Computed values

PBE0@PBE run on InI (Cmcm), (010) surface, 18.7 Å film finished: calculated electronic band gap = 2.24 eV
DFT (LDA) run on (11-20) CuTi surface (P-6m2, hexagonal), 4.0-Å-thick slab finished: electronic DOS in a window of about ±0.2 eV centered on the Fermi energy = 1.283 states/eV per atom